{"compound": "CaCd2", "space_group": "Imma", "system": "r2SCAN structure, axes a < b < c", "method": "r2SCAN + Boltzmann transport with a constant relaxation time", "remark": "this method missed its lab check on Hall coefficients for a constant mean free path; a component's sign depends on the scattering that is assumed", "ordinary RH (B ∥ a, B → 0, 295 K) [×10⁻¹⁰ m³/C]": 0.041, "ordinary RH (B ∥ b, B → 0, 295 K) [×10⁻¹⁰ m³/C]": 3.05, "low-field ordinary RH (295 K, H ∥ c) [×10⁻¹⁰ m³/C]": 0.525, "ordinary Hall effect (OHE) coefficient averaged over orientations at 295 K (weak field, negative for electrons) [×10⁻¹⁰ m³/C]": 1.21}
{"compound": "ScNiGa2", "space_group": "Cmcm", "system": "r2SCAN structure, axes a < c < b", "method": "HSE06 + Boltzmann transport with a constant relaxation time", "remark": "the same calculation in r2SCAN missed its lab check on Hall coefficients for a constant mean free path", "ordinary RH (B ∥ a, B → 0, 295 K) [×10⁻¹⁰ m³/C]": 0.090, "ordinary RH (B ∥ b, B → 0, 295 K) [×10⁻¹⁰ m³/C]": 5.33, "low-field ordinary RH (295 K, H ∥ c) [×10⁻¹⁰ m³/C]": 3.36, "ordinary Hall effect (OHE) coefficient averaged over orientations at 295 K (weak field, negative for electrons) [×10⁻¹⁰ m³/C]": 2.93}
{"compound": "MoCo2B4", "space_group": "Immm, no. 71", "system": "relaxed using the r2SCAN functional, a the shortest axis and c the longest", "method": "HSE06 + Boltzmann transport with a constant relaxation time", "remark": "the same calculation in r2SCAN missed its lab check on Hall coefficients for a constant mean free path; a component's sign depends on the scattering that is assumed", "ordinary RH (B ∥ a, B → 0, 295 K) [×10⁻¹⁰ m³/C]": -0.175, "ordinary RH (B ∥ b, B → 0, 295 K) [×10⁻¹⁰ m³/C]": -1.80, "low-field ordinary RH (295 K, H ∥ c) [×10⁻¹⁰ m³/C]": 0.450, "ordinary Hall effect (OHE) coefficient averaged over orientations at 295 K (weak field, negative for electrons) [×10⁻¹⁰ m³/C]": -0.507}
{"compound": "α-hafnium metal", "system": "relaxed using the r2SCAN functional", "method": "r2SCAN + Boltzmann transport with a constant relaxation time", "remark": "this method missed its lab check on Hall coefficients for a constant mean free path", "ordinary RH (B ∥ a, B → 0, 295 K) [×10⁻¹⁰ m³/C]": -2.49, "low-field ordinary RH (295 K, H ∥ c) [×10⁻¹⁰ m³/C]": 0.195, "ordinary Hall effect (OHE) coefficient averaged over orientations at 295 K (weak field, negative for electrons) [×10⁻¹⁰ m³/C]": -1.60}
{"compound": "ZrAu3", "space_group": "Pmmn, no. 59", "system": "crystal structure from r2SCAN, cell edges a, c, b in order of increasing length", "method": "PBEsol + Boltzmann transport with a constant mean free path", "remark": "the same calculation in r2SCAN missed its lab check; the mean Hall coefficient's sign depends on the scattering that is assumed; so anisotropic that a polycrystal's value can lie far from the mean", "ordinary RH (B ∥ a, B → 0, 295 K) [×10⁻¹⁰ m³/C]": -0.728, "ordinary RH (B ∥ b, B → 0, 295 K) [×10⁻¹⁰ m³/C]": 0.395, "low-field ordinary RH (295 K, H ∥ c) [×10⁻¹⁰ m³/C]": 0.589, "ordinary Hall effect (OHE) coefficient averaged over orientations at 295 K (weak field, negative for electrons) [×10⁻¹⁰ m³/C]": 0.085}
{"compound": "LiBi", "space_group": "P4/mmm, no. 123", "system": "relaxed using the r2SCAN functional", "method": "HSE06 + Boltzmann transport with a constant mean free path", "remark": "the same calculation in r2SCAN missed its lab check; a component's sign depends on the scattering that is assumed; so anisotropic that a polycrystal's value can lie far from the mean", "ordinary RH (B ∥ a, B → 0, 295 K) [×10⁻¹⁰ m³/C]": 1.48, "low-field ordinary RH (295 K, H ∥ c) [×10⁻¹⁰ m³/C]": -0.387, "ordinary Hall effect (OHE) coefficient averaged over orientations at 295 K (weak field, negative for electrons) [×10⁻¹⁰ m³/C]": 0.854}
{"compound": "LaAu", "space_group": "Cmcm, no. 63", "system": "crystal structure from r2SCAN, cell edges a, c, b in order of increasing length", "method": "HSE06 + Boltzmann transport with a constant mean free path", "remark": "the same calculation in r2SCAN missed its lab check; the mean Hall coefficient's sign depends on the scattering that is assumed", "ordinary RH (B ∥ a, B → 0, 295 K) [×10⁻¹⁰ m³/C]": -1.08, "ordinary RH (B ∥ b, B → 0, 295 K) [×10⁻¹⁰ m³/C]": -1.30, "low-field ordinary RH (295 K, H ∥ c) [×10⁻¹⁰ m³/C]": 1.36, "ordinary Hall effect (OHE) coefficient averaged over orientations at 295 K (weak field, negative for electrons) [×10⁻¹⁰ m³/C]": -0.343}
{"compound": "Zr2SbP", "space_group": "P6_3/mmc, no. 194", "system": "relaxed using the r2SCAN functional", "method": "r2SCAN+SOC + Boltzmann transport with a constant mean free path", "remark": "the same calculation in r2SCAN missed its lab check", "ordinary RH (B ∥ a, B → 0, 295 K) [×10⁻¹⁰ m³/C]": -17.3, "low-field ordinary RH (295 K, H ∥ c) [×10⁻¹⁰ m³/C]": -7.53, "ordinary Hall effect (OHE) coefficient averaged over orientations at 295 K (weak field, negative for electrons) [×10⁻¹⁰ m³/C]": -14.1}
{"compound": "kingstonite (Rh3S4)", "system": "structure optimized with r2SCAN, axes chosen so that b > a > c", "method": "HSE06 + Boltzmann transport with a constant relaxation time", "remark": "the same calculation in r2SCAN missed its lab check on Hall coefficients for a constant mean free path; the mean Hall coefficient's sign depends on the scattering that is assumed", "ordinary Hall effect (OHE) coefficient averaged over orientations at 295 K (weak field, negative for electrons) [×10⁻¹⁰ m³/C]": -7.72}
{"compound": "Hf2CuGe4", "space_group": "Cmcm", "system": "r2SCAN structure, axes c < a < b", "method": "LAK + Boltzmann transport with a constant mean free path", "remark": "the same calculation in r2SCAN missed its lab check; a component's sign depends on the scattering that is assumed; so anisotropic that a polycrystal's value can lie far from the mean", "ordinary RH (B ∥ a, B → 0, 295 K) [×10⁻¹⁰ m³/C]": 12.6, "ordinary RH (B ∥ b, B → 0, 295 K) [×10⁻¹⁰ m³/C]": 2.19, "low-field ordinary RH (295 K, H ∥ c) [×10⁻¹⁰ m³/C]": 12.1, "ordinary Hall effect (OHE) coefficient averaged over orientations at 295 K (weak field, negative for electrons) [×10⁻¹⁰ m³/C]": 8.99}
{"compound": "La2Rh2Cd", "space_group": "P4/mbm", "system": "r2SCAN structure", "method": "r2SCAN+SOC + Boltzmann transport with a constant mean free path", "remark": "the same calculation in r2SCAN missed its lab check", "ordinary RH (B ∥ a, B → 0, 295 K) [×10⁻¹⁰ m³/C]": -2.14, "low-field ordinary RH (295 K, H ∥ c) [×10⁻¹⁰ m³/C]": -4.52, "ordinary Hall effect (OHE) coefficient averaged over orientations at 295 K (weak field, negative for electrons) [×10⁻¹⁰ m³/C]": -2.93}
{"compound": "B32 sodium thallide", "system": "relaxed using the r2SCAN functional", "method": "PBEsol + Boltzmann transport with a constant relaxation time", "remark": "the same calculation in r2SCAN missed its lab check on Hall coefficients for a constant mean free path; the lattice has imaginary phonons at 295 K in one or more functionals", "ordinary low-field Hall coefficient RH at 295 K (negative for electrons) [×10⁻¹⁰ m³/C]": -1.74}
{"compound": "La2Au", "space_group": "Pnma, no. 62", "system": "structure optimized with r2SCAN, axes chosen so that c > a > b", "method": "LAK + Boltzmann transport with a constant relaxation time", "remark": "the same calculation in r2SCAN missed its lab check on Hall coefficients for a constant mean free path; a component's sign depends on the scattering that is assumed; so anisotropic that a polycrystal's value can lie far from the mean", "ordinary RH (B ∥ a, B → 0, 295 K) [×10⁻¹⁰ m³/C]": 1.99, "ordinary RH (B ∥ b, B → 0, 295 K) [×10⁻¹⁰ m³/C]": 6.30, "low-field ordinary RH (295 K, H ∥ c) [×10⁻¹⁰ m³/C]": 0.187, "ordinary Hall effect (OHE) coefficient averaged over orientations at 295 K (weak field, negative for electrons) [×10⁻¹⁰ m³/C]": 2.82}
{"compound": "La3Pt3Bi4", "space_group": "I-43d, no. 220", "system": "relaxed using the r2SCAN functional", "method": "r2SCAN + Boltzmann transport with a constant relaxation time", "remark": "this method missed its lab check on Hall coefficients for a constant mean free path; without dispersion, so weakly bound layers or chains may lie too far apart", "ordinary low-field Hall coefficient RH at 295 K (negative for electrons) [×10⁻¹⁰ m³/C]": -19.8}
{"compound": "PtBi2", "space_group": "P31m", "system": "r2SCAN structure", "method": "PBEsol + Boltzmann transport with a constant mean free path", "remark": "the same calculation in r2SCAN missed its lab check; without dispersion, so weakly bound layers or chains may lie too far apart", "ordinary RH (B ∥ a, B → 0, 295 K) [×10⁻¹⁰ m³/C]": 7.39, "low-field ordinary RH (295 K, H ∥ c) [×10⁻¹⁰ m³/C]": 7.10, "ordinary Hall effect (OHE) coefficient averaged over orientations at 295 K (weak field, negative for electrons) [×10⁻¹⁰ m³/C]": 7.29}
{"compound": "ZrHg3", "space_group": "Pm-3m, no. 221", "system": "relaxed using the r2SCAN functional", "method": "r2SCAN+SOC + Boltzmann transport with a constant mean free path", "remark": "the same calculation in r2SCAN missed its lab check; the lattice has imaginary phonons at 295 K in one or more functionals; the mean Hall coefficient's sign depends on the scattering that is assumed", "ordinary low-field Hall coefficient RH at 295 K (negative for electrons) [×10⁻¹⁰ m³/C]": 0.475}
{"compound": "β-strontium disilicide", "system": "relaxed using the r2SCAN functional", "method": "LAK + Boltzmann transport with a constant mean free path", "remark": "the same calculation in r2SCAN missed its lab check; a component's sign depends on the scattering that is assumed", "ordinary RH (B ∥ a, B → 0, 295 K) [×10⁻¹⁰ m³/C]": 2.66, "low-field ordinary RH (295 K, H ∥ c) [×10⁻¹⁰ m³/C]": -1.01, "ordinary Hall effect (OHE) coefficient averaged over orientations at 295 K (weak field, negative for electrons) [×10⁻¹⁰ m³/C]": 1.44}
{"compound": "L21 Au2ZrIn", "system": "relaxed using the r2SCAN functional", "method": "r2SCAN + Boltzmann transport with a constant relaxation time", "remark": "this method missed its lab check on Hall coefficients for a constant mean free path", "ordinary low-field Hall coefficient RH at 295 K (negative for electrons) [×10⁻¹⁰ m³/C]": -4.33}
{"compound": "SrCd2Ge2", "space_group": "I4/mmm, no. 139", "system": "relaxed using the r2SCAN functional", "method": "HSE06 + Boltzmann transport with a constant mean free path", "remark": "the same calculation in r2SCAN missed its lab check; the mean Hall coefficient's sign depends on the scattering that is assumed", "ordinary RH (B ∥ a, B → 0, 295 K) [×10⁻¹⁰ m³/C]": -1.54, "low-field ordinary RH (295 K, H ∥ c) [×10⁻¹⁰ m³/C]": -0.399, "ordinary Hall effect (OHE) coefficient averaged over orientations at 295 K (weak field, negative for electrons) [×10⁻¹⁰ m³/C]": -1.16}
{"compound": "TiNi2Cu", "space_group": "Pmmn", "system": "r2SCAN structure, axes a < c < b", "method": "LAK + Boltzmann transport with a constant mean free path", "remark": "the same calculation in r2SCAN missed its lab check; so anisotropic that a polycrystal's value can lie far from the mean", "ordinary RH (B ∥ a, B → 0, 295 K) [×10⁻¹⁰ m³/C]": 2.19, "ordinary RH (B ∥ b, B → 0, 295 K) [×10⁻¹⁰ m³/C]": -0.556, "low-field ordinary RH (295 K, H ∥ c) [×10⁻¹⁰ m³/C]": 0.783, "ordinary Hall effect (OHE) coefficient averaged over orientations at 295 K (weak field, negative for electrons) [×10⁻¹⁰ m³/C]": 0.805}
{"compound": "BaCuSb", "space_group": "P6_3/mmc, no. 194", "system": "relaxed using the r2SCAN functional", "method": "r2SCAN+SOC + Boltzmann transport with a constant mean free path", "remark": "the same calculation in r2SCAN missed its lab check; without dispersion, so weakly bound layers or chains may lie too far apart; its Fermi surface is small, so slight doping could change this greatly; it has a gap, or nearly one, in some functional, so may be no metal; the mean Hall coefficient's sign depends on the scattering that is assumed; so anisotropic that a polycrystal's value can lie far from the mean", "ordinary RH (B ∥ a, B → 0, 295 K) [×10⁻¹⁰ m³/C]": -211, "low-field ordinary RH (295 K, H ∥ c) [×10⁻¹⁰ m³/C]": 58.8, "ordinary Hall effect (OHE) coefficient averaged over orientations at 295 K (weak field, negative for electrons) [×10⁻¹⁰ m³/C]": -121}
{"compound": "LuPt", "space_group": "Pnma", "system": "r2SCAN structure, axes b < c < a", "method": "r2SCAN+SOC + Boltzmann transport with a constant mean free path", "remark": "the same calculation in r2SCAN missed its lab check; a component's sign depends on the scattering that is assumed", "ordinary RH (B ∥ a, B → 0, 295 K) [×10⁻¹⁰ m³/C]": -0.251, "ordinary RH (B ∥ b, B → 0, 295 K) [×10⁻¹⁰ m³/C]": -1.41, "low-field ordinary RH (295 K, H ∥ c) [×10⁻¹⁰ m³/C]": 1.98, "ordinary Hall effect (OHE) coefficient averaged over orientations at 295 K (weak field, negative for electrons) [×10⁻¹⁰ m³/C]": 0.107}
{"compound": "K3Au5Tl", "space_group": "Imma, no. 74", "system": "crystal structure from r2SCAN, cell edges a, c, b in order of increasing length", "method": "HSE06 + Boltzmann transport with a constant mean free path", "remark": "the same calculation in r2SCAN missed its lab check", "ordinary RH (B ∥ a, B → 0, 295 K) [×10⁻¹⁰ m³/C]": -24.6, "ordinary RH (B ∥ b, B → 0, 295 K) [×10⁻¹⁰ m³/C]": -12.9, "low-field ordinary RH (295 K, H ∥ c) [×10⁻¹⁰ m³/C]": -6.99, "ordinary Hall effect (OHE) coefficient averaged over orientations at 295 K (weak field, negative for electrons) [×10⁻¹⁰ m³/C]": -14.8}
{"compound": "SrZn5", "space_group": "P6/mmm, no. 191", "system": "relaxed using the r2SCAN functional", "method": "r2SCAN+SOC + Boltzmann transport with a constant relaxation time", "remark": "the same calculation in r2SCAN missed its lab check on Hall coefficients for a constant mean free path", "ordinary RH (B ∥ a, B → 0, 295 K) [×10⁻¹⁰ m³/C]": 0.318, "low-field ordinary RH (295 K, H ∥ c) [×10⁻¹⁰ m³/C]": 1.04, "ordinary Hall effect (OHE) coefficient averaged over orientations at 295 K (weak field, negative for electrons) [×10⁻¹⁰ m³/C]": 0.559}